DFT results

Hf6Sn2Ge, film with its surfaces parallel to the (10-10) planes, about 13 Å thick, orientation given in the ordered crystal's axes, with lead in place of the outermost tin; r²SCAN; workfunction: 3.98 eV
La2PdSi3 (space group P6/mmm), neutral Pd-site vacancy, cell size N_atoms = 24; GGA-PBEsol; density of states N(E) averaged over approximately EF ± 0.4 eV: 0.477 states/eV per atom
BaIr4Ge6 (space group I-42m), neutral Ir-site vacancy, cell size N_atoms = 33; LDA; density of states N(E) averaged over approximately EF ± 0.4 eV: 0.320 states/eV per atom
Sr2CuFeO3S (space group P4/nmm), Y substitutional on Sr (9-fold site), 12.5% Y substitution; r²SCAN; density of states N(E) averaged over approximately EF ± 0.4 eV: 0.181 states/eV per atom; spin polarization around the Fermi energy: -74.87 %; net magnetic moment of the simulation cell (spin only): 18.52 μB; maximum spin magnetic moment on a single atom: 3.861 μB
Mg4SiGeO8 (space group P3m1); r2SCAN+D3(BJ); average electron effective mass: 0.44 m_e
(11-20)-oriented HfNi2As2 surface (space group P-3m1), 7.9 Å thick film; r²SCAN; mean nearest-neighbour distance: 2.361 Å; film thickness measured between the outermost atomic centers: 6.316 Å; shortest interatomic distance: 2.247 Å
K2Rb2CdP2 (space group R3m); r²SCAN; polycrystalline transverse sound velocity: 1.696 km s⁻¹; Debye temperature ΘD from the average sound velocity: 167.2 K
Hf4ZrRh (space group P4/mmm); PET-OMat-S (machine-learned potential); lowest optical-branch frequency at the BZ center (negative for an imaginary mode): 49.69 1/cm
Sc3ZrO6 (space group P21/m), neutral O-site vacancy (site 4 of 6), pure-element reservoirs, 40-atom supercell; r2SCAN+rVV10; defect formation energy: 6.54 eV
Cd2Au2InSn (space group P-4m2); GGA-PBEsol; density of states N(E) averaged over approximately EF ± 0.4 eV: 0.351 states/eV per atom
CrTi2ZrN4 (space group R3m); SevenNet-0 (machine-learned potential); K0: 249 GPa
Ca3SbBr3 (space group Pm-3m), neutral Br-site vacancy, cell size N_atoms = 28; GGA-PBEsol; net magnetic moment of the simulation cell (spin only): 1 μB; maximum spin magnetic moment on a single atom: 0.049 μB
(1 0 1)-oriented La5In3 surface (space group I4/mcm), 11.0 Å thick film; r²SCAN; workfunction: 3.13 eV
InSnSe3 (space group P-31m), atomically thin sheet, 1 monolayer; r2SCAN+D3(BJ); E_form: -0.42 eV per atom
LaPtSn2 (space group P21/m); AM05; density of states N(E) averaged over approximately EF ± 0.4 eV: 0.387 states/eV per atom
(10-10)-oriented Y6MnSn2 surface (space group P-62m), 14.0 Å thick film; HISS; magnetization M: 0.03 μ_B/atom